Simulation summary

W₂MoTe₂SSe₃, 2D sheet
functional: DFT-PBE
enthalpy of mixing from the two-dimensional end members W₂MoS₃Se₃ and W₂MoTe₃Se₃ of the same structure type: 0.589 meV/atom